Simulation summary

crystal, case, theory, remark, result
Ir(111)-(2×2) with 0.25 ML of O in fcc sites, "C atom (bonded to 3 H and Si; one of 3 alike) of intact adsorbed SiHMe3, coverage 0.98 per nm²", r²SCAN ΔSCF on r²SCAN+rVV10 geometries, "not checked against measurements; at best metastable, as a reacted form is lower", "core-level C 1s binding-energy shift (relative to C bonded to 3 H and Si in gaseous SiHMe3, after adding the adsorbate-free surface's work function) -0.41 eV; initial-state part of the C 1s shift (relative to C bonded to 3 H and Si in gaseous SiHMe3, after adding the adsorbate-free surface's work function) 1.42 eV; final-state (screening) part of the C 1s shift (relative to C bonded to 3 H and Si in gaseous SiHMe3, after adding the adsorbate-free surface's work function) -1.83 eV"
gas-phase reaction Hf(NMe2)2(OiPr)2 → Hf(NMe2)(OiPr)2 + NMe2, -, ωB97M-V//PBE0-D3(BJ), not checked against measurements, "bond dissociation enthalpy at 298 K 380.9 kJ mol⁻¹; reaction Gibbs energy, Δ_rG, at T = 298 K and p = 1 bar 326 kJ mol⁻¹; reaction Gibbs energy, Δ_rG, at T = 500 K and p = 1 bar 287 kJ mol⁻¹; reaction Gibbs energy, Δ_rG, at T = 700 K and p = 1 bar 250 kJ mol⁻¹"
Au + Tl system (two neutral atoms in free space), "lowest electronic state found, spin-unrestricted", scalar-relativistic r²SCAN, -, N↑ − N↓ at 1.8 Å separation 0.00; N↑ − N↓ at 2 Å separation 0.00; N↑ − N↓ at 2.2 Å separation 0.00; N↑ − N↓ at 2.4 Å separation 0.00
amorphous Al2O3 surface with an OH density of 7.2 nm⁻², "reaction C3H9Si* + H2 → C3H10Si + H* at a full inhibitor layer of (dimethylamino)trimethylsilane (bound by SiMe3(NMe2) + H* → SiC3H9* + C2H7N; 2.7 per nm²), 1.11 nm² cell", HSE06-D3(BJ)//r²SCAN+rVV10, r2SCAN+rVV10 missed its lab check on layers' densities and losses; one patch of a glass that a learned potential made; the slab has a lower form, "E_TS − E_IS, with the adsorbed state as initial state (IS) 2.35 eV; E_TS relative to the separated reactants 2.21 eV; final-state energy with products adsorbed, relative to reactants at infinite separation 1.02 eV; energy of the separated products relative to the separated reactants 1.62 eV; overall reaction energy, separated reactants to separated products (annealed surface) 1.46 eV; energy of desorption of the volatile product 0.60 eV"
one Pt atom adsorbed on 2% biaxially tensile-strained free-standing pristine graphene, where it lands, r²SCAN+rVV10, this method missed its lab check, perpendicular distance from the mid-plane of the sheet 2.03 Å
surface reaction NiCl* + H* = Ni* + HCl* on the (111) facet of Ni, -, harmonic transition-state theory on rev-vdW-DF2, "this method missed its lab check on barriers; probably too high; only an estimate, as no saddle converged", "log10 of the forward rate coefficient in s⁻¹ per surface site at 200 °C, for unit coverages of the reactants -3.3; log10 of the forward rate coefficient in s⁻¹ per surface site at 300 °C, for unit coverages of the reactants 0.1; log10 of the forward rate coefficient in s⁻¹ per surface site at 400 °C, for unit coverages of the reactants 2.4"
Si–O bond cleavage in Si(OH)2F-OSiH3 (a cluster model of SiO2) by aqueous NH2OH attacking through its O atom, "3 further explicit waters, etchant at 1 mol/L, associative path", ωB97M-V/SMD//B3LYP-D4, this method missed its lab check, "G_rel of the product complex (25 °C, reference: infinitely separated reactants) 18.7 kJ mol⁻¹"
beta-Ga2O3, "complex of O-site C and Ga-site Ge, charge +1, on the O site with 3 Ga at 1.84 to 1.94 Å and the Ga site with 4 O at 1.84 to 1.87 Å, atom: C with 1 O at 1.58 Å, 1 Ge at 1.91 Å and 2 Ga at 1.96 to 2.00 Å, part of the defect", DFT (r2SCAN), -, ground-state q_Bader(C) -0.74 e
anatase TiO2 with 1 Ba for Ti and 1 O vacancy in 16 formula units, "lowest arrangement found, stress-free, space group P1", r²SCAN+rVV10, not checked against measurements; the anatase cell is partly reconstructed, effective co-ordination number of barium 6.6; largest Ba displacement magnitude u_max from ideal positions 1.31 Å; largest O displacement magnitude u_max from ideal positions 0.60 Å
surface reaction cyclo[C(CC)CHCHC(CH2)CHCH](ads) → cyclo[C(CC)CHCHC(CH)CHCH](ads) + H(ads) on Ru(0001), -, harmonic transition-state theory on r²SCAN+rVV10//rev-vdW-DF2, the same calculation in rev-vdW-DF2 missed its lab check on barriers, log10 k_fwd (s⁻¹) at 200 °C 7.6; log10 k_fwd (s⁻¹) at 300 °C 8.5; log10 k_fwd (s⁻¹) at 400 °C 9.2; base-10 logarithm of the per-site reverse rate constant in s⁻¹ at 300 °C and unit coverages 7.4
the 180° domain wall on (31-40) in wurtzite AlP, "an IDB* with a kink every 3½ cells, whose step moves those kinks, at -3% biaxial strain across the polar axis", DFT-PBEsol, not checked against measurements, domain-wall energy 268.3 mJ/m²; Peierls barrier of the domain wall per unit area 133.0 mJ/m²; polarization change from one side of the DW to the other 197.8 μC/cm2
amorphous SiOₓ with x = 1.5 (modelled as Si44O66), "reaction Si-O + HF → Si-F + H-O of one molecule with one Si-O bond, at one 1.65 Å bond picked for a low transition state, with the attacked Si bonded to 3 O and 1 Si, and the leaving O to 2 Si at an angle of 136° to the bond", PBE0-D3(BJ) on r²SCAN+rVV10 geometries, not checked against measurements; the glass is a bond-switching model, energy of the molecular precursor state relative to the gas-phase molecule plus the empty glass -0.34 eV
a-GaZnO (Ga:Zn = 5:1), "Ga atom (bonded to 5 O at 1.84 to 2.30 Å), defect-free, quenched sample 2", HSE06 on r²SCAN geometries, "such values missed their lab check; a learned potential made the glass; the sign means little, as η is near 1", ⁷¹Ga QCC (C_Q) -20.0 MHz
the second transition state in the aqueous oxidation of the Si-H bond of SiH(SiH3)2-H (a cluster model of silicon) by HO2⁻, "3 further explicit waters, etchant at 1 mol/L, multistep oxidation; at this point: H-O forms, Si-H breaks, O-O breaks and H transfer", B3LYP-D4/C-PCM, -, interatomic distance r(Si-H) for the bond to the departing group 1.627 Å; magnitude of the unstable-mode frequency 662 cm-1
unpassivated RuAl(110) surface, "etch step CCl4(g) → CCl3 (on 1 Ru) + Cl (on 1 Ru), where the CCl3 is held only through its Cl, with no bond from its C to the surface (CCl4 breaking its C-Cl bond), 1.00 nm² cell", transition-state theory on RPBE//r²SCAN+rVV10, not checked against measurements; its electronic state is in doubt; r2SCAN+rVV10's magnetism here may be an artefact, "base-10 logarithm of the forward rate constant in s⁻¹ at 25 °C, with the adsorbed state as the initial state 11.9"
the gas-phase dissociative ionization e⁻ + Mo(O)MeCl → MoOCl⁺ + CH3 + 2 e⁻, -, ωB97M-V//ωB97X-D3(BJ), not checked against measurements, 0 K thermochemical threshold energy 11.07 eV
single In atom on suspended single-layer GaSe with one V_Se in the top face, at the transition state for passing through, r²SCAN+rVV10, -, E_def of the sheet 3.75 eV
gas-phase dissociative ionization e⁻ + SnCl3(OSiMe3) → SnCl3 + OSiMe3⁺ (rearranged) + 2 e⁻, -, PBE0-D3(BJ)//ωB97X-D3(BJ), not checked against measurements, 0 K thermochemical threshold energy 9.73 eV
a-Si3N4 with 4.3 NH2/nm² and 4.3 NH/nm², "surface Si atom (bonded to 4 N; 3.6 Å below the adsorbate-free surface's top heavy atom) beside intact adsorbed Sn(NMe2)4, coverage 0.86 per nm²", HSE06 ΔSCF on r²SCAN+rVV10 geometries, "its lab check passed, but had no case like this; one small patch, and a learned potential made the glass; the surface is metastable, as it has a lower form; partly dissociated, with a bond stretched by over 18%; a bond of the surface opens", Si 2p3/2 XPS peak position on a binding-energy scale zeroed at the adsorbate-free surface's vacuum level and calibrated with one measured line 105.31 eV; ΔE_B(Si 2p3/2) relative to the substrate line 0.05 eV
gas-phase oxidative addition Rh(acac)(CO) + N2H4 → Rh(acac)(NH2)2(CO), acac: acetylacetonate, transition-state theory with Eckart tunneling on PW6B95-D3(BJ)//ωB97X-D3(BJ), the same calculation in ωB97M-V missed its lab check on rates; spin-contaminated; may be far slower at low pressure, log10 of the high-pressure-limit rate constant (cm³ molecule⁻¹ s⁻¹) at 100 °C -20.5; log10 of the high-pressure-limit rate constant (cm³ molecule⁻¹ s⁻¹) at 200 °C -19.2; log10 of the high-pressure-limit rate constant (cm³ molecule⁻¹ s⁻¹) at 300 °C -18.4; log10 of the high-pressure-limit rate constant (cm³ molecule⁻¹ s⁻¹) at 400 °C -17.7
otherwise clean Si(001)-(2×1) surface, "reaction Si2H5* → SiH2* + SiH3* (decomposition of an adsorbed fragment; the group's SiH3 moves to a surface Si atom that is three or more bonds from its site, and its Si atom bonds to a surface Si atom that is two bonds from its site) at the two atoms of one dimer (Si-Si2H5 and Si-H), 2.36 nm² cell", r²SCAN+rVV10, not checked against measurements, "reaction energy to the product, at the best site found -0.93 eV"
Si0.5Ge0.5(100)-(2×1) with one F per dimer atom, "etch step (*Ge)2(*SiF)GeF + HF(g) → (*Ge)(*SiF)GeF2 + *GeH (HF breaking the Ge-Ge back bond), 1.22 nm² cell", rev-vdW-DF2//r²SCAN+rVV10, r2SCAN+rVV10 missed its lab check on barriers; one random arrangement of the alloy, forward activation barrier starting from the adsorbed reactant 1.61 eV; transition state energy with respect to the separated reactants 1.11 eV; backward reaction barrier 0.98 eV
bare TiN(100), "reaction Ru(tmm)(CO)3 → Ru(tmm)(CO)2* + CO* (Ru(tmm)(CO)3 = tricarbonyl(trimethylenemethane)ruthenium) at a full inhibitor layer of benzotriazole (bound by benzotriazole → C6H4N3* + ½ H2; 5.0 per nm²), less one molecule per cell,, 1.78 nm² cell", r²SCAN+rVV10, "not checked against measurements; a higher saddle may lie on the way; from a constrained structure, not a true saddle", "E_TS relative to the separated reactants 2.36 eV; E_TS − E_IS, with the adsorbed state as initial state (IS) 2.81 eV; shift of the transition-state energy by the inhibitor, inhibited less uninhibited surface, each at its best site 3.13 eV"
C-precovered Mo(110) (8.9 C per nm²) with adsorbed MoOBr2, 1.12 nm² cell, RPBE//rev-vdW-DF2, "the same calculation in rev-vdW-DF2 missed its lab check on clean surfaces; the surface itself rearranges; the layer rearranges into a higher form than its reference, and a lower one may exist; an adsorbed state may be short-lived; the layer has a lower arrangement that the search missed; may include a further rebuilding of the surface", adsorption energy E_ads (negative = bound) -4.35 eV
gas-phase reaction AlBr3(AsH3) → AlBr3 + AsH3, -, a collision-limit estimate on CCSD(T)//PBE0-D3(BJ), not checked against measurements, "log10 k_∞ (s⁻¹), upper bound, 200 °C 10.9; log10 k_∞ (s⁻¹), upper bound, 300 °C 12.0; log10 k_∞ (s⁻¹), upper bound, 400 °C 12.8"
N DB with three Ga back bonds near the SiO2/Al0.25Ga0.75N interfaces on the polar faces, "1.0 Å into the Al0.25Ga0.75N from interface 2, the N face, (000-1), of Al0.25Ga0.75N against SiO2, total charge 0, reaction: N• + H2 → N-H + H", HISS, one path at one site in one model; not checked against measurements, "activation energy of the forward reaction 0.54 eV; activation energy for the reverse reaction, E_a,r 1.12 eV; ΔE_rxn -0.58 eV"
H⁻ + Si(SH) dissociation channel of isolated SiH(SH)⁻, -, ωB97M-V//ωB97X-D3(BJ), not checked against measurements, ΔE of dissociation at 0 K 3.17 eV
the gas-phase dissociation SiH(NSi2H6)⁻ → Si(NSi2H6)⁻ + H, -, ωB97M-V//ωB97X-D3(BJ), not checked against measurements, ΔE of dissociation at 0 K 3.17 eV
2-dimethylaminoethanol adsorbed on α-cristobalite SiO2(101) with 4.9 single silanols per nm², "coverage 0.61 per nm², intact", r²SCAN+rVV10, this method missed its lab check, adsorption energy (negative if bound) -1.22 eV
SiO2/Si0.75Ge0.25(110) strained to Si, mean line of the regular Ge atoms inside the Si0.75Ge0.25 in a stack, PBEsol ΔSCF on HSE06 geometries, one small model of the interface, Ge 2p binding energy measured from the Si0.75Ge0.25 valence-band maximum minus that of gaseous GeH4 measured from the vacuum level -7.56 eV
Nb-doped 2H-MoS2 monolayer (free-standing) with Nb replacing Mo and a neighbouring adsorbed H atom, -, hybrid DFT (HSE06), the same atoms are lower as another defect; not checked against measurements, "association energy (neutral defects, positive if bound) 1.65 eV"
"CF3COOH adsorbed on diamond(100)-(2×1), with one H on each dimer atom", "coverage 0.99 per nm², intact", ωB97M-V//r²SCAN+rVV10, not checked against measurements, adsorption energy (negative if bound) -0.38 eV